We ran PBEsol on orthorhombic Lu2ZnNi2 [Immm] and found that its electronic DOS in a window of about ±0.2 eV centered on the Fermi energy is 0.584 states/eV per atom, its isotropic shear modulus μ (Hill approximation) is 43.62 GPa, its Young's modulus E in the Hill approximation is 115.3 GPa, its polycrystalline Poisson's ratio ν (Hill average) is 0.322, its longitudinal wave speed c_L in a polycrystal is 3.965 km s⁻¹ and its polycrystalline shear wave velocity is 2.033 km s⁻¹.

When Ta2NbMo3 [R-3m] is calculated with PET-MAD-S 1.6 (machine-learned potential), the formation energy is 0.0 eV/atom.

We ran PBEsol on CuGeF4 [C2/c] and found that its Cu-site bond length averaged over the 6 nearest neighbours is 2.069 Å.

We ran PBEsol on tetragonal Au2CuSn [P4/mmm] and found that its formation energy is 0.0 eV/atom.